BiNiPaO6 (space group P312, no. 149) by r²SCAN+U => 6d orbital population per Pa atom (occupied states) 1.5, occupied Pa 6d band center relative to the valence band maximum -3.29 eV, 5f orbital population per Pa atom (occupied states) 1.4, occupied Pa 5f band center relative to the valence band maximum -1.96 eV, 2p orbital population per O atom (occupied states) 4.8, occupied O 2p band center relative to the valence band maximum -2.34 eV
Ca5Cr3O13 (space group P1, no. 1) by r²SCAN+U => 3d orbital population per Cr atom (occupied states) 3.9, occupied Cr 3d band center relative to the valence band maximum -5.58 eV, 2p orbital population per O atom (occupied states) 4.9, occupied O 2p band center relative to the valence band maximum -4.12 eV
CaAl3Si (space group I4mm) by DFT-r2SCAN => 3p orbital population per Al atom (occupied states) 2.3, occupied Al 3p band center relative to the Fermi level -4.00 eV, 3p orbital population per Si atom (occupied states) 3.3, occupied Si 3p band center relative to the Fermi level -3.88 eV
C12H8Br2CuN2O5 (space group P-1, no. 2) by r²SCAN+rVV10 => 2p orbital population per N atom (occupied states) 3.6, occupied N 2p band center relative to the valence band maximum -5.35 eV, 1s orbital population per H atom (occupied states) 0.6, occupied H 1s band center relative to the valence band maximum -6.36 eV, 3d orbital population per Cu atom (occupied states) 9.2, occupied Cu 3d band center relative to the valence band maximum -1.99 eV
Y3ScC2 (space group C2/m, no. 12) by r²SCAN+rVV10 => 4d orbital population per Y atom (occupied states) 1.9, 3d orbital population per Sc atom (occupied states) 1.6, occupied Sc 3d band center relative to the Fermi level -1.77 eV, 2p orbital population per C atom (occupied states) 3.4, occupied C 2p band center relative to the Fermi level -2.10 eV
Ta5CrMn4 (space group P4/mmm) by DFT-r2SCAN => 5d orbital population per Ta atom (occupied states) 4.0, occupied Ta 5d band center relative to the Fermi level -2.69 eV, 3d orbital population per Cr atom (occupied states) 5.2, occupied Cr 3d band center relative to the Fermi level -1.70 eV, 3d orbital population per Mn atom (occupied states) 6.0, occupied Mn 3d band center relative to the Fermi level -1.86 eV
Ir4Zn5Ga (space group C2/m) by DFT-r2SCAN => 4p orbital population per Ga atom (occupied states) 2.8, occupied Ga 4p band center relative to the Fermi level -4.87 eV
Ca2MnNpO6 (space group R-3) by r²SCAN+U => 2p orbital population per O atom (occupied states) 4.9, occupied O 2p band center relative to the valence band maximum -3.58 eV
KLiSO4 (space group P6_3, no. 173) by DFT-r2SCAN => 3p orbital population per K atom (occupied states) 6.0, occupied K 3p band center relative to the valence band maximum -11.08 eV, 3p orbital population per S atom (occupied states) 1.2, occupied S 3p band center relative to the valence band maximum -5.92 eV, 2p orbital population per O atom (occupied states) 5.0, occupied O 2p band center relative to the valence band maximum -2.57 eV
La3NiIr2Sn3 (space group P-62m) by DFT-r2SCAN => 5d orbital population per Ir atom (occupied states) 8.1, occupied Ir 5d band center relative to the Fermi level -2.24 eV, 5s orbital population per Sn atom (occupied states) 1.4, occupied Sn 5s band center relative to the Fermi level -7.55 eV, 5p orbital population per Sn atom (occupied states) 2.8, occupied Sn 5p band center relative to the Fermi level -2.80 eV
CaC2-type LaC2 by DFT-r2SCAN => 5d orbital population per La atom (occupied states) 1.7, occupied La 5d band center relative to the Fermi level -3.64 eV, 4f orbital population per La atom (occupied states) 0.2, occupied La 4f band center relative to the Fermi level -2.72 eV, 2p orbital population per C atom (occupied states) 3.0, occupied C 2p band center relative to the Fermi level -4.46 eV
C17H18N2O (space group P2_1, no. 4) by r²SCAN+rVV10 => 2p orbital population per N atom (occupied states) 3.4, occupied N 2p band center relative to the valence band maximum -4.91 eV